Within HSE06 ΔSCF, an O atom (bonded to 1 Si at 1.61 Å and 1 Hf at 2.02 Å with an angle of 149°; 3.3 Å from the defect's centre; 0.2 Å into the amorphous SiO2 from the interface) at interstitial O (charge 0; 0.3 Å into the amorphous HfO2 from the interface) in a stack of amorphous HfO2 on amorphous SiO2 (remark: atoms' shifts narrowly missed their lab check; one small model of the interface; a lower structure may be missing; includes this model's interface dipole) is found to have an O 1s core-electron binding energy shift (ΔCEBE), zeroed at the interior average of the amorphous HfO2 film without the defect of 0.26 eV.
A pair made of a hydrogen interstitial and substitutional hafnium on the gallium site in beta-Ga2O3 (charge 0, on the Ga site with 6 O at 1.94 to 2.07 Å, atom: O with 2 Ga at 1.86 to 1.87 Å and 1 Hf at 2.05 Å, 2.1 Å from the defect) was studied in HSE06 ΔSCF on r²SCAN geometries (remark: such values missed their lab check), where its O 1s XPS chemical shift vs. the equivalent site in the defect-free crystal equals 0.27 eV and its O 1s binding energy minus its site-averaged value in the defect-free lattice equals 0.40 eV.